Calculated properties

- Hf1 N8 Si5 (R-3m): GFN1-xTB (tight binding) hole effective mass (harmonic mean over directions) 1.017 mₑ, shear modulus (VRH average) 153.5 GPa, E_VRH 374.6 GPa, stiffness matrix element C11 435.4 GPa, stiffness matrix element C12 94.66 GPa
- defect chalcopyrite ZnGa2Se4, (001) in-plane biaxial strain of +2%: PBE hole effective mass (harmonic mean over directions) 0.396 mₑ, strain energy Es 2.979 meV atom⁻¹, average in-plane stress (tensile positive) 1.004 GPa
- HgZn3S4 (P3m1), -0.75% biaxial strain in the (0001) plane: r2SCAN hole effective mass (harmonic mean over directions) 0.483 mₑ
- La1 O3 Sc1 (P3m1): PBE hole effective mass (harmonic mean over directions) 1.925 mₑ
- GaAl3O6 (Cm): PBE hole effective mass (harmonic mean over directions) 4.327 mₑ
- Al1 N1: PBE hole effective mass (harmonic mean over directions) 0.654 mₑ
- B3 O10 Sb1 Zn4 (Cm), lattice fixed to that of Cd4SbB3O10: PBE+D4 hole effective mass (harmonic mean over directions) 2.646 mₑ
- O10 Ta3 V1 (Pm), lattice fixed to that of Ta3NbO10: PBE (remark: doubtful) hole effective mass (harmonic mean over directions) 2.530 mₑ
- C1 Ca1 N2 (R-3m), (0001) in-plane biaxial strain of +1%: r2SCAN hole effective mass (harmonic mean over directions) 0.880 mₑ, strain energy Es 1.015 meV atom⁻¹, average in-plane stress (tensile positive) 1.089 GPa
- C1 Sn1 (R3m): PBEsol hole effective mass (harmonic mean over directions) 0.208 mₑ
- ordered Ta0.25Nb0.75N (Pmm2): PBE (remark: doubtful) hole effective mass (harmonic mean over directions) 0.185 mₑ
- Al2 As1 Ga2 Sb3 (C2): PBE hole effective mass (harmonic mean over directions) 0.068 mₑ, total-energy difference E − E(ordered Fmm2) -0.557 meV atom⁻¹
- Ga1 Nb1 O4 (Cmmm): r2SCAN hole effective mass (harmonic mean over directions) 1.756 mₑ
- ordered PbS0.5Se0.5 (P3m1): PBE hole effective mass (harmonic mean over directions) 0.361 mₑ
- Cd2 Se1 Te4 Zn3 (R3m), under uniaxial strain of -2.4% in the [1-100] direction, other dimensions fixed: PBEsol hole effective mass (harmonic mean over directions) 0.226 mₑ, strain energy Es 4.595 meV atom⁻¹, uniaxial tensile stress (negative in compression) -1.942 GPa
- Al1 As1 In2 P2 (P3m1), (0001) in-plane biaxial strain of +3%: r2SCAN hole effective mass (harmonic mean over directions) 0.215 mₑ
- Ru2Ge3 (P-4c2): PW91 hole effective mass (harmonic mean over directions) 0.284 mₑ
- C2 Si1 Ti1 (P3m1): PBEsol hole effective mass (harmonic mean over directions) 0.680 mₑ
- Ge3Hf3N8 (P-6): PBEsol hole effective mass (harmonic mean over directions) 1.293 mₑ
- Ag1 Cl4 Ga1 (C2/m): PBE+D3(BJ) hole effective mass (harmonic mean over directions) 1.496 mₑ
- Hf1 K1 La1 O6 Ti1 (F-43m), 6 GPa: r²SCAN+rVV10 (remark: doubtful) hole effective mass (harmonic mean over directions) 1.257 mₑ
- Al1 Ga1 In1 P3 (Imm2): PW91 hole effective mass (harmonic mean over directions) 0.224 mₑ
- Cd2 S3 Se1 Zn2 (P3m1), uniaxially strained by +2.4% along [1-100]: PBE+D3 hole effective mass (harmonic mean over directions) 0.374 mₑ
- O8 Sn3 V2, 2D sheet, biaxial strain ε∥ = +2.4%: revPBE hole effective mass (harmonic mean over directions) 1.601 mₑ, strain energy Es 1.880 meV atom⁻¹, mean in-plane 2D stress (positive = tensile) 0.473 N/m
- As1 Ge2 S5 Sb1 (P3m1): LDA hole effective mass (harmonic mean over directions) 1.272 mₑ
- Ba2 S3 (I41md), under uniaxial strain of +4.5% in the [001] direction, other dimensions fixed: GLLB-SC hole effective mass (harmonic mean over directions) 1.512 mₑ
- Al1 Ga1 In2 O6 (R3): PBEsol (remark: doubtful) hole effective mass (harmonic mean over directions) 1.717 mₑ
- GaB5N6 (P-62m), -2.4% biaxial strain in the (11-20) plane, other dimensions held: rev-vdW-DF2 hole effective mass (harmonic mean over directions) 0.949 mₑ, strain energy Es 14.81 meV atom⁻¹, average in-plane stress (tensile positive) -10.44 GPa
- Cd1 In2 Mg2 O8 Si1 (Cm): rSCAN (remark: doubtful) hole effective mass (harmonic mean over directions) 2.369 mₑ
- Mo1 S3 Se1 W1 (P3m1): LDA hole effective mass (harmonic mean over directions) 0.739 mₑ
- ZnSnO3 (C2/m), +2.25% shear strain between [100] and [010]: PBE (remark: doubtful) hole effective mass (harmonic mean over directions) 3.008 mₑ
- Ge1 O6 Si2 (C222), +3% (001) biaxial strain, out-of-plane dimension fixed: PBEsol (remark: doubtful) hole effective mass (harmonic mean over directions) 2.759 mₑ